Cd3Ga2GeO8 (Cm), neutral Ga-on-Cd antisite (site 1 of 3), 28-atom cell, from the pure elements by r2SCAN+rVV10 -> formation enthalpy -1.7 eV
Ga2AlAs3 (R3), cadmium at the aluminum position (site 2 of 2), substituted fraction x = 1/4 by PBEsol -> calculated energy separation between the highest filled and lowest empty states 0.000 eV
η-AuSn4(010) (Ccce), thickness t = 5.9 Å by SOGGA -> workfunction 3.7 eV
Sc6Ge2PS3 (P-1), selenium at the sulfur position (site 1 of 2), substituted fraction x = 1/9 by PBEsol -> substitutional energy 0.6 eV
YCu3O4 (Pm-3n), neutral interstitial carbon, cell size N_atoms = 32 by HSE06 -> density of states within about 0.4 eV of the Fermi energy 0.251 states/eV per atom
CdZn4O5 (I-4), N substituting for O (next to 1 Cd and 3 Zn), 1 in 15 by HSE06 -> calculated widest band gap in the vicinity of the Fermi level 1.529 eV, calculated energy separation between the highest filled and lowest empty states 1.529 eV, total spin moment m_s of the cell 1 μB, maximum local spin moment 0.615 μB
ruthenium dioxide(110) (C2/m), thickness t = 9.0 Å by HSE06 -> workfunction 4.9 eV [experiment: RuO2 (tetragonal, P42/mnm): work function 5.2 eV]
In4Ga4SSe7 (Cm), Cd substituting for Ga (site 1 of 4), 1 in 8 by SG4 (remark: doubtful: it includes the strain energy of another functional's geometry) -> substitutional energy 0.9 eV
Zn13Fe2S6Se9 (P1), closely spaced dopants by HSE06 -> lattice parameter a 6.859 angstrom, length of lattice vector b 9.697 angstrom, unit-cell parameter c 10.48 angstrom, d_min(Fe–Fe) 3.784 angstrom
K3Ta2NbO9 (Cmmm), titanium at the niobium position, substituted fraction x = 1/4 by PBEsol (remark: doubtful: the moment doesn't fit the electron count, so bands are partly filled on this k-mesh) -> total spin moment m_s of the cell 0.583 μB, maximum local spin moment 0.024 μB
Te4O9 (R-3) by DD-r2SCANH -> calculated widest band gap in the vicinity of the Fermi level 4.253 eV, calculated energy separation between the highest filled and lowest empty states 4.253 eV
NaSc2BiO6 (R3), calcium at the sodium position, substituted fraction x = 1/4 by r²SCAN -> lattice parameter a 5.514 angstrom, unit-cell parameter c 14.64 angstrom, average nearest-neighbor distance at the 6-coordinate dopant site 2.378 angstrom, relative change in volume per atom 0.888 %
BaFeP (P4/nmm) by PBEsol -> compression modulus 38 GPa
Zr3Ge2SiN8 (Imm2), neutral native silicon interstitial, relative to the pure elements, supercell of 28 atoms by SevenNet-l3i5 (machine-learned potential) (remark: doubtful: the cells may differ in a second way, such as a distortion that only some of them made, so their differences needn't come from the stated change) -> formation enthalpy 0.0 eV
Zn6Se5Te (P31m), (10-10) surface, 12.1 Å film by PET-OMAD-S (machine-learned potential) -> surface energy 0.3 J m⁻²
post-perovskite CaRhO3 by PBEsol -> mean atomic volume 11 Å³/atom